DFT results

DFT (r2SCAN) predicts that monoclinic ordered PdGe0.5Si0.5 (P21/m, #11) ([001]–[100] shear strain: +3%) has a DOS near EF (about ±0.2 eV) of 0.278 states/eV per atom, a strain energy per atom of 4.015 meV per atom and a τ_shear of 2.791 GPa.